a-SiO<sub>2</sub> surface with OH coverage of 4.1 nm⁻², etch step (*O)3SiF + PF5(g) → (*O)2SiF2 + *OPF4 (PF5 breaking the Si-O back bond), at the silicon atom that originally has one 1.56 Å Si-F bond and 1.61, 1.62 and 1.63 Å Si-O bonds, losing the 1.61 Å bond, 1.45 nm² per cell
functional: rev-vdW-DF2//r²SCAN+rVV10
remark: not checked against measurements; one patch of a glass that a learned potential made; one site of one small amorphous model; the surface is metastable, as it has a lower form
reactant adsorption energy (negative if bound): -0.61 eV
product energy relative to the separated reactants: -0.08 eV
energy of reaction from isolated reactants to product at the most favorable site sampled: -1.67 eV

unpassivated, adsorbate-free Si(001) surface, 2×1, reaction P(SiH3)3(g) → P(SiH3)2* + SiH3* (dissociative adsorption; the two halves go to the two atoms of one dimer) at whichever two nearby dimer atoms give the lowest path (bare Si and bare Si), 2.36 nm² slab cell
functional: rev-vdW-DF2//r²SCAN+rVV10
remark: not checked against measurements
adsorption energy before reaction (negative if bound): -1.63 eV
reaction energy from separated reactants to product: -2.47 eV
reaction energy for the lowest-energy site found, from separated reactants to product: -2.67 eV